DFT results

Calculations on a complex of a Hf dopant on a Si site and antisite Si on the N sublattice (Hf_Si–Si_N) in β-silicon nitride (charge +3, on the N site with 3 Si at 1.73 to 1.74 Å, atom: N with 4 Si at 1.85 to 1.87 Å, 4.5 Å from the defect) with r²SCAN ΔSCF (remark: such values missed their lab check) yield a N 1s binding energy shift with respect to the corresponding site in the pristine bulk of 2.90 eV, a N 1s core-level shift with respect to the site-averaged pristine bulk value of 3.00 eV, an initial-state term of ΔE_B(N 1s) (defective minus perfect crystal, same site) of 3.14 eV and a final-state relaxation contribution to the N 1s BE shift from the perfect-lattice value at the same site of -0.24 eV. With RPBE//r²SCAN+rVV10, we obtain for the reaction WCl5 → WCl4* + Cl* (dissociative adsorption) on adsorbate-free Pt(111) (surface supercell of 1.07 nm²) (remark: r2SCAN+rVV10 missed its lab check on barriers; its electronic state is in doubt) an E_act, greatest rise from an energy minimum to a first-order saddle point of 0.11 eV, an apparent barrier referenced to separated reactants of 0.00 eV and a reverse barrier (largest rise from a minimum to a saddle) of 0.75 eV. With r²SCAN on HSE06 geometries, we obtain for Al on B's site next to a vacancy of N in h-BN in P63/mmc (at the measured lattice, charge 0, spin 1/2, about C2 symmetry, nucleus: N with 3 B at 1.43 to 1.46 Å, 1.43 Å from the atom with the most spin, mean of 2 alike) (remark: in a test radical the isotropic part was over 25% off the all-electron value) an isotropic part of the nitrogen-14 hyperfine tensor of 2.16 MHz and a dipolar hyperfine coupling T of ¹⁴N (A∥ = A_iso + 2T) of 0.88 MHz. Calculations on the homogeneous gas-phase protolytic reaction between Rh(CH₃O)₂F₄ and CH₃OH producing Rh(CH₃O)₃F₃ and HF with ωB97X-D3(BJ) yield an entropy of reaction at 298 K and 1 bar of -41.8 J/(mol K) and a ΔZPE of reaction of -7.2 kJ mol⁻¹. With HSE, we obtain for a complex of a Sc dopant on a Hf site and a Sc dopant on a Hf site (Sc_Hf–Sc_Hf) in ferroelectric orthorhombic hafnia (energetically preferred configuration in each charge state) (remark: not checked against measurements) a V_rel (q = 0) of 3.6 Å³, a dE_f/dε for biaxial strain in the (001) plane, tension positive, q = 0 of 2 meV/% and a strain derivative of the defect formation energy under uniaxial tension along [100], charge state 0 of 49 meV/%. Calculations on the (11-20) face of 4H-SiC, initially bare, after adsorbing 14.9 HCl per square nanometre (cell area 1.07 nm²) with r²SCAN+rVV10 (remark: a rebuilt layer, which a real surface needn't reach) yield a mean net atomic charge (Bader) of added H with 1 C neighbors of 0.06 e and an average H-C distance for added H with 1 bonded C neighbors of 1.087 Å. Calculations on a complex of a Zn substitutional and an O interstitial defect (Zn_Si–Oᵢ) in diamond cubic silicon in Fd-3m (M_tot = 1 μ_B at q = -1, M_tot = 0 μ_B at q = -2) with r²SCAN (remark: the pair isn't bound at some charges; one vibration describes it poorly; such barriers missed their lab check, and real ones can be far lower) yield an E_b,n (classical, CC diagram, q = -1 before capture) of 0.11 eV, an electron capture barrier from Marcus theory (initial charge state -1) of 0.04 eV and a Marcus activation energy for hole capture by the defect in charge state -2 of 0.21 eV. With rev-vdW-DF2, we obtain for a lone Mg adatom on an octahedrally coordinated (1T) HfS₂ monolayer (remark: the same calculation in r2SCAN+rVV10 missed its lab check on barriers) a minimum activation energy for surface diffusion by hopping of 0.414 eV.